Cd1 Se2 Te2 Zn3 (Pmm2), As incorporated on the Se sublattice (next to 4 Zn), 1-in-8 replacement | MACE-MPA-0+D3(BJ) (machine-learned potential) | substitutional energy: 1.30 eV
Co12 Hf2 Si7 (P-6), Pt incorporated on the Co sublattice (4-fold site), 1-in-24 replacement | OFR2 (remark: doubtful: it includes the strain energy of another functional's geometry) | substitutional energy: -0.06 eV